Calculated properties

r2SCANh+SOC run on MgCd3TeS2Se (Pm) (remark: doubtful: it includes the strain energy of another functional's geometry) finished: enthalpy of mixing ΔH_mix from the Pm end members MgCd₃S₃Se and MgCd₃Te₃Se = 22.06 meV per atom